DFT results

| formula | symmetry | system | functional | remark | result |
|---|---|---|---|---|---|
| silver nickel platinum oxide (AgNiPtO₄) | Imma | neutral Va(O) defect (next to 1 Ag, 1 Ni and 2 Pt), 28-site supercell, all Δμ = 0 relative to the elemental phases | DFT (PBEsol) | - | defect formation energy 1.76 eV |
| magnesium cadmium zinc sulfide (MgCd₃Zn₂S₆) | P31m | (101̄0)-oriented surface, 17.9 Å thick film | DFT (PBEsol) | - | surface energy 0.38 J/m2 |
| Fe-Co-Ni compound FeCoNi | - | (001) film, around 11 Å in thickness, indices relative to the ordered structure's axes | hybrid DFT (HSE06) | - | work function 3.92 eV |
| Mg2HgZnSe4 | I-42m | - | hybrid DFT (HSE06) | - | computed band gap 2.16 eV |
| MnNi2Zn | P4/mmm | - | DFT (r2SCAN) | - | density of states within about 0.4 eV of the Fermi level 0.317 states/eV per atom; spin polarisation near the Fermi level -5.93 %; largest spin moment on one atom 3.775 μB |
| Y-Ti-Pd compound YTiPd₆ | Pmm2 | - | hybrid DFT (HSE06) | - | energy of formation -0.83 eV/atom |
| In₁₂C₂P₃N | P1 | - | DFT (r2SCAN) | - | mean distance from P to its 6 nearest neighbours 2.692 Å |
| W₂SSe₃ | Pmm2 | Sb(Se) defect (site 1 of 3), site fraction 1/12 | r2SCAN+D3(BJ) | - | net spin moment of the cell 0.938 μB; largest spin moment on one atom 0.130 μB |
| Ag-Zn-Sn compound Ag₆Zn₆Sn | C2/m | Mg(Zn) defect (site 1 of 2), site fraction 1/12 | hybrid DFT (HSE06) | - | density of states within about 0.4 eV of the Fermi level 0.228 states/eV per atom |
| SrBiSe₂F | - | sheet | DFT (r2SCAN) | doubtful: the cell's symmetry or starting geometry may have kept it from a lower structure | electron affinity 4.37 eV |
| tungsten carbide (W₄C₃) | R3̄m | - | DFT (r2SCAN) | - | density of states within about 0.4 eV of the Fermi level 0.476 states/eV per atom |
| scandium zinc nitride (Sc₃ZnN) | Cmcm | - | hybrid DFT (HSE06) | - | computed band gap 0.00 eV |
| Pd₆TeSe₇ | Cm | - | HSE06+D3(BJ) | - | density of states within about 0.4 eV of the Fermi level 0.333 states/eV per atom |
| YPt3P | Pm | - | DFT (r2SCAN) | - | lattice constant a 3.976 Å; lattice constant b 3.976 Å; lattice constant c 5.487 Å |
| GaAl₃N₃Sb | P3m1 | - | hybrid DFT (HSE06) | doubtful: it includes the strain energy of another functional's geometry | energy of formation -0.94 eV/atom |
| calcium cobalt copper oxide (Ca₂CoCu₂O₅) | Cmmm | - | MS-PBEl | doubtful: it includes the strain energy of another functional's geometry | energy of formation -1.52 eV/atom |
| Hf-Pt-Pd compound Hf₂Pt₃Pd | P4mm | - | PET-MAD-S 1.6 (machine-learned potential) | - | elastic constant C44 69.74 GPa; Poisson's ratio (Hill average) 0.369 |
| Zn2Sn2PAs3 | C2 | Ag substituting for Zn, 1 in 12 | DFT (r2SCAN) | - | lattice constant a 13.02 Å; lattice constant b 5.821 Å; lattice constant c 5.816 Å; mean distance from the doped site to its 4 nearest neighbours 2.521 Å; change in volume per atom 0.419 % |
| tantalum niobium selenide (TaNbSe₈) | P422 | S(Se) defect, doped with 12.5% sulfur | MS2 | - | density of states within about 0.4 eV of the Fermi level 0.246 states/eV per atom |
| Ca-Mg-Sn compound CaMgSn₆ | P4/mmm | neutral Ca(Mg) defect, calculated in a cell of 32 atoms | hybrid DFT (HSE06) | - | density of states within about 0.4 eV of the Fermi level 0.380 states/eV per atom |
| Zr-In compound Zr₅In₃ | - | (110) film, film thickness ca. 8 Å, Miller indices {101} in the underlying tetragonal lattice, Ga substitution at the outermost In positions | DFT (r2SCAN) | - | computed band gap 0.00 eV |
| barium copper oxide (Ba₂CuO₄) | I4/mmm | Au(Cu) defect, site fraction 1/5 | DFT (PBEsol) | - | density of states within about 0.4 eV of the Fermi level 0.619 states/eV per atom |
| Nb-Rh-Pt compound Nb₄RhPt₃ | P4/mmm | Ti(Nb) defect (next to 4 Nb and 8 Pt), site fraction 1/16 | DFT (PBEsol) | - | density of states within about 0.4 eV of the Fermi level 0.700 states/eV per atom |
| SbS2 | C2/m | sheet, 2 layers | HSEsol | - | computed smallest direct gap 1.936 eV |